DFT results

We ran r2SCAN on Mg2ScAl3O8 (R-3m) and found that its electron effective mass m* is 0.50 m_e.
We ran LDA on HfSn$_2$O$_6$ (#162) (under uniaxial strain of +1.2% in the [0001] direction) and found that its calculated smallest direct gap is 2.943 eV.
We ran rSCAN on HfRu$_2$Ga (#123) and found that its mean density of states in a window of roughly ±0.2 eV centred on E$_F$ is 0.513 states/eV per atom and its average band velocity magnitude at E$_F$ is 4.754 10⁵ m/s.
When BaSrAg$_2$Te$_2$F$_2$ (#99) is calculated with r2SCAN, the hole effective mass (harmonic mean over directions) is 0.533 m_e.